Calculated properties

## Ga4PtIr3 (110) [P4/mmm], 8.2 Å slab
HISS results
calculated band gap: 0.00 eV

## FeCa4O5 [I4/m]
r2SCAN+rVV10 results
net moment: 0.40 μB/atom